According to PBEsol, a neutral vanadium-site vacancy in orthorhombic O4TiV in Cmmm, orthorhombic (24 atoms per supercell, pure elements as reference) has a formation energy of 6.68 eV.
According to LAK, a neutral vanadium-site vacancy in zircon-type O4VY (supercell size: 36 atoms) has a net spin moment of the cell of 1 μB and a largest spin moment on one atom of 0.397 μB.